First-principles data

[r2SCAN] AlCu2GaS4 (No. 82): mean on-site interatomic force constant (IFC) for Cu = 64 N/m, mean on-site interatomic force constant (IFC) for Ga = 179 N/m, mean on-site interatomic force constant (IFC) for Al = 201 N/m, mean on-site interatomic force constant (IFC) for S = 172 N/m
[r2SCAN] Gd2GeO5 (No. 62): mean on-site interatomic force constant (IFC) for Gd = 219 N/m, mean on-site interatomic force constant (IFC) for Ge = 476 N/m, mean on-site interatomic force constant (IFC) for O = 205 N/m
[r2SCAN] AsCdGeP (No. 24): mean on-site interatomic force constant (IFC) for Cd = 92 N/m, mean on-site interatomic force constant (IFC) for Ge = 189 N/m, mean on-site interatomic force constant (IFC) for As = 164 N/m, mean on-site interatomic force constant (IFC) for P = 164 N/m
[r2SCAN] GaGeO3 (P-31m): mean on-site interatomic force constant (IFC) for Ga = 295 N/m, mean on-site interatomic force constant (IFC) for Ge = 451 N/m, mean on-site interatomic force constant (IFC) for O = 256 N/m
[r2SCAN] GeO8P2Zn (No. 12): mean on-site interatomic force constant (IFC) for Zn = 157 N/m, mean on-site interatomic force constant (IFC) for Ge = 435 N/m, mean on-site interatomic force constant (IFC) for P = 1016 N/m, mean on-site interatomic force constant (IFC) for O = 371 N/m
[r²SCAN+U] orthorhombic GdMn2O5: mean on-site interatomic force constant (IFC) for Gd = 210 N/m, mean on-site interatomic force constant (IFC) for Mn = 400 N/m, mean on-site interatomic force constant (IFC) for O = 217 N/m
[r²SCAN+rVV10] F2O2Zn (No. 13): mean on-site interatomic force constant (IFC) for Zn = 183 N/m, mean on-site interatomic force constant (IFC) for O = 404 N/m, mean on-site interatomic force constant (IFC) for F = 114 N/m
[r²SCAN+rVV10] I3RhTe6 (No. 167): mean on-site interatomic force constant (IFC) for Rh = 210 N/m, mean on-site interatomic force constant (IFC) for Te = 108 N/m, mean on-site interatomic force constant (IFC) for I = 43 N/m
[r²SCAN+rVV10] Br3CaK (No. 62): mean on-site interatomic force constant (IFC) for K = 26 N/m, mean on-site interatomic force constant (IFC) for Ca = 84 N/m, mean on-site interatomic force constant (IFC) for Br = 45 N/m
[r²SCAN+rVV10] Sb4Se3 (R-3m): mean on-site interatomic force constant (IFC) for Sb = 90 N/m, mean on-site interatomic force constant (IFC) for Se = 62 N/m
[r²SCAN+U] Mn4O8Sr (No. 12): mean on-site interatomic force constant (IFC) for Sr = 96 N/m, mean on-site interatomic force constant (IFC) for Mn = 401 N/m, mean on-site interatomic force constant (IFC) for O = 220 N/m
[r2SCAN] BeF6LuRb (No. 11): mean on-site interatomic force constant (IFC) for Rb = 45 N/m, mean on-site interatomic force constant (IFC) for Lu = 281 N/m, mean on-site interatomic force constant (IFC) for Be = 298 N/m, mean on-site interatomic force constant (IFC) for F = 131 N/m
[r2SCAN] Ag2O2Pb (No. 15): mean on-site interatomic force constant (IFC) for Ag = 123 N/m, mean on-site interatomic force constant (IFC) for Pb = 138 N/m, mean on-site interatomic force constant (IFC) for O = 151 N/m
[r2SCAN] Li7N4V (No. 137): mean on-site interatomic force constant (IFC) for Li = 88 N/m, mean on-site interatomic force constant (IFC) for V = 649 N/m, mean on-site interatomic force constant (IFC) for N = 227 N/m
[r2SCAN] B6Ba2O12Pb (No. 167): mean on-site interatomic force constant (IFC) for Ba = 89 N/m, mean on-site interatomic force constant (IFC) for Pb = 105 N/m, mean on-site interatomic force constant (IFC) for B = 649 N/m, mean on-site interatomic force constant (IFC) for O = 382 N/m
[r2SCAN] Ag6ZnF12 (R-3): mean on-site interatomic force constant (IFC) for Ag = 132 N/m, mean on-site interatomic force constant (IFC) for Zn = 169 N/m, mean on-site interatomic force constant (IFC) for F = 65 N/m